1. PtN2O2 (R-3m): r²SCAN+rVV10 calculated direct band gap 2.541 eV
2. SrPtF6 (Fm-3m): GLLB-SC calculated direct band gap 4.573 eV
3. KMg4PAs2 (P4/mmm): HSE06 calculated direct band gap 2.009 eV, hole effective mass (harmonic mean over directions) 0.612 m0
4. Cd2Zr3O8 (C2/m), +1.5% biaxial strain in the (010) plane: PBEsol calculated direct band gap 3.195 eV
5. CBrN (Pmmn), under biaxial strain of -0.8% in the (010) plane: HLE17 calculated direct band gap 5.606 eV
6. C2N4O4S3 (C2/c), at a pressure of 3 GPa: HSE06+D3 calculated direct band gap 2.521 eV, hole effective mass (harmonic mean over directions) 2.075 m0
7. Ge4Se3Te (Pm), uniaxial strain ∥ [010]: +1.6%: r²SCAN+rVV10 calculated direct band gap 0.877 eV
8. Ge3Bi2Te6 (R-3m): HSE06 calculated direct band gap 1.013 eV; vs experiment: band gap = 0.24 eV (0 K)
9. potassium thioarsenate (I-42m): PBEsol calculated direct band gap 2.183 eV
10. Ga2Si2O7 (C2/m), [001] axis strained by -3.6%, remaining dimensions unchanged: RS-DDH calculated direct band gap 7.041 eV
11. CH7N7O4 (Pc), under biaxial strain of +2.4% in the (001) plane: HSE06+D3(BJ) calculated direct band gap 3.976 eV
12. BaLa2MgS5 (I4/mcm), uniaxial strain ∥ [110]: -1%: HSE06 calculated direct band gap 2.290 eV